We ran r2SCAN on Cr3Al2CuSe8 in R3m and found that its Pugh ratio (K/G) is 2.01, its longitudinal wave velocity is 5.03 km/s, its transverse wave speed cT is 2.75 km/s, its average elastic wave velocity vm is 3.07 km/s, its ΘD is 333 K and its minimum lattice contribution to the thermal conductivity is 0.78 W/mK.